## orthorhombic Pt₂GeBi (space group Pbcm, #57), (010) surface plane, 10.9 Å thick layer
HSE12 results
electron work function: 4.44 eV

## rhombohedral Sc₄CoPd₂Zn (space group R3̄m, #166), (101̄0) surface plane, 4.0 Å thick layer
r²SCAN+rVV10 results
electron work function: 3.16 eV

## orthorhombic Nd₂Cu₂Cd (space group Cmmm, #65), (110) surface plane, 4.0 Å thick layer
PBEsol+SOC results
electron work function: 2.61 eV

## CaZn2AlSi (space group I-4m2), (100) surface, 8.0 Å film
rev-vdW-DF2 results
electron work function: 4.23 eV

## hexagonal BaPdP (space group P6̄m2, #187), (112̄0) surface plane, 6.2 Å thick layer
HSE06 results
electron work function: 2.71 eV

## orthorhombic TaNbWSi₆ (space group Fmm2, #42), (100) surface plane, 4.6 Å thick layer
HSE06 results
electron work function: 4.33 eV

## ScAlGe (space group I4/mmm), (001) surface, 13.7 Å film
PBEsol results
electron work function: 3.54 eV

## orthorhombic CaLa₂Zn (space group Immm, #71), (001) surface plane, 12.3 Å thick layer
vdW-DF-cx results
electron work function: 1.59 eV